Computed values

Within r2SCAN meta-GGA, Ir$_6$MnNi (#123) is found to have a saturation magnetisation μ_0M_s of 0.001 T and a spin polarization at E$_F$ of 38 %.